Calculated properties

Mo (Im3̄m), Ru-S pair (Ru on Mo's site and S on Mo's site), supercell, N_sites = 108 by PBEsol on rescaled r2SCAN geometries (remark: not checked against measurements; only an order of magnitude, with no vibrational entropy) => log10 of the equilibrium association constant K = [XY]/([X][Y]) in dilute solution at 100 °C (pair and free-solute concentrations per host atom) 5.4, log10 of the equilibrium association constant K = [XY]/([X][Y]) in dilute solution at 400 °C (pair and free-solute concentrations per host atom) 3.3